Q: What does HSE06 on r2SCAN geometries give for an O atom (of a hydroxyl; neighbours Zn at 2.02 Å (which has 4 O), In at 2.09 Å (5 O); H at 0.982 Å; 0.98 Å from the defect) at interstitial H (charge -1; as a hydroxyl; nearest metals Zn at 2.4 Å, In at 2.6 Å, In at 2.6 Å, In at 2.9 Å and Zn at 3.2 Å) in low-density amorphous InGaZnO4 (4.75 g/cm³) (remark: such values missed their lab check; a learned potential made the glass; it may ionize in a larger cell; metals trap two of the electrons, and in HSE06 such forms are almost never as stable as charge +1)?
A: The ¹⁷O NMR quadrupolar coupling parameter C_Q is -5.53 MHz and the electric-field-gradient (EFG) asymmetry η is 0.88.